Q: What does transition-state theory on optB88-vdW//r2SCAN+rVV10 give for the reaction O-H* + HfCl4 → O-HfCl3* + HCl at a full inhibitor layer of trimethoxy(propyl)silane (bound by Si(nPr)(OMe)3 + H* → SiC5H13O2* + CH4O; 2.8 per nm²), less one molecule per cell, on amorphous SiO2 with 4.1×10¹⁴ OH/cm² (1.45 nm² supercell, gas pressure 10 Pa) (remark: not checked against measurements; an unconfirmed saddle; one patch of a glass that a learned potential made; the separated products may be too high; the slab has a lower form; with estimated vibrations)?
A: The log10 of the net rate per site in s⁻¹ at 150 °C, ignoring competing reactions is 4.2, the log10 of the net rate per site in s⁻¹ at 250 °C, ignoring competing reactions is 4.1 and the log10 of the net rate per site in s⁻¹ at 350 °C, ignoring competing reactions is 4.1.